Simulation summary

- AlN(0001), with NH2 on three in four of the top Al atoms and NH3 on the rest, carrying the product of N-H* + Ru(acac)3 → N-Ru(acac)2* + Hacac, reaction Ru(acac)2* + H2 → RuH(acac)* + Hacac, 1.00 nm² cell: rev-vdW-DF2//r2SCAN+rVV10 (remark: not checked against measurements; a lower path may exist; the polar slab has an unscreened field; the precursor's own reaction is doubtful) reaction barrier from the adsorbed state 1.02 eV, apparent barrier (transition state vs. separated reactants) 0.92 eV
- methylated amorphous SiO2 (a model of SiOCH), with 2.8 Si-CH3 and 1.4 OH per nm², carrying the product of O-H* + MoCp2H2 → O-MoH2(C5H5)* + CpH, reaction MoH2(C5H5)* + H2 → MoH3* + CpH, 1.45 nm² cell: rev-vdW-DF2//r2SCAN+rVV10 (remark: not checked against measurements; a higher saddle may lie on the way; an unconfirmed saddle; one patch of a glass that a learned potential made; the slab may have a lower form) reaction barrier from the adsorbed state 0.78 eV, apparent barrier (transition state vs. separated reactants) 0.54 eV